molybdenum disilicide [I4/mmm, No. 139], cleavage along a (001) plane doped with Sb at Si sites, C11b structure, 2.44 Sb per nm² or 1 per 4 primitive cells of the plane, charge-neutral cell, cleaved between atomic planes 1.33 Å apart, Si-terminated on both sides | PBEsol on rescaled r2SCAN geometries (remark: not checked against measurements) | change in the relaxed work of separation per Sb atom (its segregation energy from the crystal to the new surface, negative if it embrittles): -2.85 eV | relative change in the relaxed work of separation (from the pure crystal's): -21.2 % | relaxed work of separation (both faces together): 4.15 J/m²